Simulation summary

rev-vdW-DF2 predicts that the sublimation 1/2 Ag2(C10H19N2)2(s) → AgC10H19N2(g) (C10H19N2 has SMILES CC(C)(C)N=C1CCC(C)(C)[N-]1) (P21/c phase, molecular solid, 2 formula units in each primitive cell) (remark: this method missed its lab check on differences between like compounds; this functional's sublimation energies depend on the pseudopotentials) has an energy of sublimation in the static-lattice approximation of 255.9 kJ/mol and a ΔH$_{sub}$(298 K) estimated as ΔE$_{static}$ − 2RT of 251.0 kJ/mol. HSE06 on r2SCAN+rVV10 geometries predicts that anatase TiO2 with 1 Si for Ti in 8 formula units (stress-free, space group P-42m) (remark: not checked against measurements) has a calculated band gap of 3.3 eV. rev-vdW-DF2 gives CH$_3$CCHC(CH$_3$)O* on Al/Sc-terminated Al$_3$Sc(111) a d(C_ads–Sc_surf), shortest of 2.29 Å, a d(H_ads–Sc_surf), shortest of 2.12 Å, a d(C_ads–Al_surf), shortest of 2.15 Å, a d(O_ads–Al_surf), shortest of 1.92 Å, a d(O_ads–Sc_surf), shortest of 2.12 Å and a longest C–C bond in the adsorbed species of 1.54 Å. r2SCAN predicts that SnPtCa [No. 62] (DFT-r2SCAN optimised structure, b$_0$ < a$_0$ < c$_0$) has an average Fermi velocity of 6.35 ×10⁵ m/s. CCSD(T)//ωB97X-D3(BJ) gives the gas-phase dissociation SiH3(OMe) → SiH3 + OCH3 (remark: not checked against measurements) an energy required to break the bond at T = 0 K of 4.73 eV. r2SCAN + spin-orbit coupling + Boltzmann transport with a constant mean free path gives GaNb$_2$C MAX phase [No. 194] (r2SCAN-relaxed structure) (remark: not checked against measurements) a three-axis average of the transverse orbital MR at a field-mean free path product of 100 T nm of 1.3 %, a three-axis average of the transverse orbital MR at a field-mean free path product of 1000 T nm of 40 %, a three-axis-averaged longitudinal orbital magnetoresistance at Bλ = 100 T·nm of 0.42 % and a three-axis-averaged longitudinal orbital magnetoresistance at Bλ = 1000 T·nm of 10 %. HSE06 ΔSCF on r2SCAN+rVV10 geometries predicts that a Cl atom (in Cl3Si; bonded to Si, and to Hf of the surface; one of 2 alike) of the adsorbed product of the step O-H* + SiCl4 → O-SiCl3* + HCl on hydroxylated monoclinic HfO2(-111), with 2.3 terminal OH and 2.3 bridging OH per nm² (coverage 0.76 per nm²) (remark: not checked against measurements; the product may have lower forms) has a Cl 2p3/2 CLS vs. Si-bonded Cl in gas-phase SiCl$_4$ of -2.30 eV. r2SCAN ΔSCF on r2SCAN+rVV10 geometries predicts that an F atom (bonded to Hf, and to Ru of the surface; one of 2 alike) of intact adsorbed HfF4 on (0001) face of ruthenium with 25% of its hcp hollows filled by oxygen in a 2×2 superstructure (coverage 0.99 × 10¹⁴ cm⁻²) (remark: its lab check passed, but had no case like this) has a F 1s binding energy (referenced to the Fermi level, calibrated to one measured line) of 684.03 eV.